DFT results

At the rev-vdW-DF2 level, the step in which adsorbed CCHCHC(CH)CHC and adsorbed O react to give adsorbed CCHCHC(C)CHC and adsorbed OH on Ru(0001) (remark: this method missed its lab check) shows an activation barrier with respect to the separately adsorbed reactants of 1.55 eV.